Calculated properties

With r2SCAN, we obtain for Pt2GaCrO8 in Cmmm (at 600 K) a 50% thermal conductivity accumulation frequency of 96 1/cm and a 90% thermal conductivity accumulation frequency of 212 1/cm.
Calculations on MgHg2S3 in Cmc21, No. 36 with r2SCAN+rVV10 (remark: without LO-TO splitting) yield a highest optical phonon frequency at Γ of 357 1/cm.
With r2SCAN+SOC, we obtain for KBiSe2 in R-3m (remark: The undoped crystal's own electrons and holes change the coefficient by 10 μV/K or more up to 10¹⁹ per cm³ at 900 K, and the second set's often at heavier doping and lower temperature too. Those values, of which some even have their sign reversed, hang on the gap, and on giving electrons and holes the same relaxation time. r2SCAN usually makes a gap too narrow. HSE06 gives these bands a gap of 1.17 eV) a 600 K conductivity-to-relaxation-time ratio (undoped) of 0.0018 ×10¹⁸ per Ω m s and a 900 K conductivity-to-relaxation-time ratio (undoped) of 0.062 ×10¹⁸ per Ω m s.
With r2SCAN, we obtain for MoRh2Zn in P4/mmm, No. 123 a bulk resistivity at room temperature of 12 micro-ohm cm.
With r2SCAN+U, we obtain for Ti4V2O9 in Cc, No. 9 a per-axis rms displacement of Ti atoms from equilibrium at 298 K of 0.064 Å, a per-axis rms displacement of V atoms from equilibrium at 298 K of 0.062 Å and a per-axis rms displacement of O atoms from equilibrium at 298 K of 0.073 Å.
With r2SCAN+U and HSE06, we obtain for LaTi3O7 in P21/m, No. 11 a static k value of 36.
With HSE06+SOC, we obtain for hole-type charge carriers in CdZnTe2 in Cm, No. 8 a Seebeck coefficient at 600 K and a carrier concentration of 1e+18 cm⁻³ of 550 μV K⁻¹, a Seebeck coefficient at 600 K and a carrier concentration of 1e+19 cm⁻³ of 354 μV K⁻¹, a Seebeck coefficient at 600 K and a carrier concentration of 1e+20 cm⁻³ of 175 μV K⁻¹ and a Seebeck coefficient at 600 K and a carrier concentration of 1e+21 cm⁻³ of 56 μV K⁻¹.
With r2SCAN, we obtain for La2SF4 in R-3m, No. 166 a cV(298 K) of 0.406 J/(g K).
With HSE06, we obtain for BiO(IO3) in Pca21 a high-frequency dielectric constant ε∞ of 5.01, a refractive index n of 2.24, an optical anisotropy Δn of 0.112, a reflectivity below the band gap of 0.146 and an electronic dipole polarizability of 12.0 Å³ per formula unit.
Calculations on Ba2OS in Cmc21, No. 36 with r2SCAN+rVV10 (remark: has imaginary modes) yield a maximum imaginary frequency in the phonon spectrum (given as negative) of -9 1/cm, a phonon cut-off frequency ν_max of 421 1/cm and a maximum longitudinal phonon frequency at the Gamma point of 421 1/cm.
Calculations on Na2LiAlP2 in Cmce, No. 64 with r2SCAN yield a phonon free energy Fph(50 K) of 45 meV/atom, a phonon free energy Fph(100 K) of 43 meV/atom, a phonon free energy Fph(200 K) of 30 meV/atom, a phonon free energy Fph(298 K) of 8 meV/atom, a phonon free energy Fph(600 K) of -99 meV/atom and a phonon free energy Fph(1000 K) of -300 meV/atom.
With r2SCAN+rVV10, we obtain for Ba4CaTe5 in R-3m (at 600 K) an a-axis phonon thermal conductivity κph of 1.8 W/(m·K), a b-axis lattice thermal conductivity of 1.8 W/(m·K) and a phonon thermal conductivity parallel to c of 1.9 W/(m·K).
Calculations on potassium octafluorotantalate(V) in P63mc, No. 186 with r2SCAN yield a static k value of 6.
Calculations on MgIn2F8 in C2/m with r2SCAN yield a shortest Mg–F distance of 1.90 Å and a shortest In–F distance of 2.02 Å.
With r2SCAN, we obtain for Ni2GeSi in P21/m a phonon free energy Fph(50 K) of 41 meV/atom, a phonon free energy Fph(100 K) of 39 meV/atom, a phonon free energy Fph(200 K) of 26 meV/atom, a phonon free energy Fph(298 K) of 3 meV/atom, a phonon free energy Fph(600 K) of -108 meV/atom and a phonon free energy Fph(1000 K) of -315 meV/atom.
With r2SCAN, we obtain for Mg2Co3CrS8 in R-3m, No. 166 a phonon free energy Fph(50 K) of 50 meV/atom, a phonon free energy Fph(100 K) of 49 meV/atom, a phonon free energy Fph(200 K) of 39 meV/atom, a phonon free energy Fph(298 K) of 21 meV/atom, a phonon free energy Fph(600 K) of -76 meV/atom and a phonon free energy Fph(1000 K) of -262 meV/atom.